Computed values

crystal, space group, system, theory, remark, quadrupole coupling eQVzz/h of ⁶⁹Ga [MHz], net spin on the atom (in its Voronoi cell) [electrons]
GaN, -, "Ir atom occupying a Ga lattice site (Ir_Ga), charge +1, spin 1/2, about Cs symmetry, nucleus: Ga with 4 N at 1.93 to 1.99 Å, 3.19 Å from the atom with the most spin, mean of 2 alike", DD-PBE0 on HSE06 geometries, -, 13.8, 0.000
β-Ga2O3, C2/m, "Ge–O defect pair (Ge_Ga–O_i), charge 0, spin 1/2, on the Ga site with 4 O at a mean 1.84 Å, about C1 symmetry, nucleus: Ga with 6 O at 1.93 to 2.07 Å, 2.89 Å from the atom with the most spin", r2SCAN on HSE06 geometries, this charge is never the stable one, -11.6, -0.004